Calculated properties

Task: estimate the r2SCAN result for monoclinic Mg3Hf2ZrN6 [C2/m, No. 12].
Answer: E_form -1.7 eV per atom

Q: What does r2SCAN give for a neutral Ta-on-Fe antisite in TaFeAs [Pnma] (24-atom cell)?
A: The DOS within ~0.4 eV of EF is 0.549 states/eV per atom.